First-principles data

r2SCAN+D3(BJ) gives Ba$_{3}$SiS$_{3}$O$_{2}$ in Cmm2 (remark: doubtful: the cell and its end members may not have kept one structure) an energy of mixing from Ba3SiO5 and Ba3SiS5 in the P-43m structure of -27.92 meV/atom.